Computed values

Mg3(BO3)(OH)3 in P63/m was studied in r2SCAN, where its electron occupation of the 1s subshell per hydrogen atom equals 0.3, its centre of gravity of the occupied H 1s states with respect to the top of the valence band equals -5.37 eV, its electron occupation of the 2p subshell per boron atom equals 1.0, its centre of gravity of the occupied B 2p states with respect to the top of the valence band equals -3.94 eV, its electron occupation of the 2p subshell per oxygen atom equals 5.2 and its centre of gravity of the occupied O 2p states with respect to the top of the valence band equals -2.47 eV. orthorhombic OsTiSi in Ima2 was studied in r2SCAN, where its mean net atomic charge of Ti from Bader analysis equals 1.49 e, its mean net atomic charge of Os from Bader analysis equals -1.39 e and its mean net atomic charge of Si from Bader analysis equals -0.10 e.